[DFT (LDA)] Fe-doped antipolar orthorhombic Pbca ZrO₂ with 12.5% Fe on the cation sites and 3.12% charge-compensating O vacancies on the O sites, stress-free, one quasi-random Zr28Fe4O62 cell (remark: not checked against measurements): shortest edge of the pseudocubic cell = 4.973 Å, middle edge of the pseudocubic cell = 5.018 Å, longest edge of the pseudocubic cell = 5.172 Å